DFT results

When an O atom (bonded to 1 In, 2 Ga and 1 Zn at 1.91 to 2.13 Å) in a-InGaZnO<sub>4</sub> obtained at a quenching rate of 3 K ps⁻¹ (pristine, quenched model 1) is calculated with LAK on r2SCAN geometries (remark: such values missed their lab check; a learned potential made the glass; the sign means little, as η is near 1), the quadrupole coupling C_Q of ¹⁷O is 2.99 MHz.